{"formula": "bare cubic TaN(100), distorted versus amorphous SiO2 with 4.1 OH per nm²", "case": "initial uptake of (cyclopentadienyl)trimethoxohafnium with no inhibitor, precursor at 10 Pa", "xc": "transition-state theory on r2SCAN+rVV10 (no better than guessing on published processes)", "remark": "this method missed its lab check on sticking probabilities; first steps on ideal surfaces, not a film's selectivity; one patch of a glass that a learned potential made; the slab has a lower form; this approach missed its lab check on selectivity; uptake on TaN(100) may be too high", "log10 of the uptake rate on TaN(100) over that on SiO2 (150 °C)": 0.0, "log10 of the uptake rate on TaN(100) over that on SiO2 (250 °C)": 0.0, "log10 of the uptake rate on TaN(100) over that on SiO2 (350 °C)": 0.6}